At the B3LYP-D4/C-PCM level, the second transition state in the aqueous cleavage of the Si-H bond of SiH2(OH)-H by HF2⁻ (3 further explicit waters, etchant at 1 mol/L, associative path; at this point: Si-H breaks and H transfer) shows a d(Si–H) for the bond to the leaving group of 1.794 Å and a magnitude of the imaginary frequency ν‡ of 536 cm-1.

At the detailed balance with unit sticking on r2SCAN+rVV10//rev-vdW-DF2 level, CH$_{3}$CH(CH$_{3}$)NH$_{2}$ adspecies on the Al termination of Ni$_{2}$Al$_{3}$(10$\bar{1}$1) (remark: the same calculation in rev-vdW-DF2 missed its lab check on binding energies) shows a common logarithm of the desorption rate coefficient k$_{des}$ in s⁻¹ at 200 °C of 2.5, a common logarithm of the desorption rate coefficient k$_{des}$ in s⁻¹ at 300 °C of 4.9 and a common logarithm of the desorption rate coefficient k$_{des}$ in s⁻¹ at 400 °C of 6.6.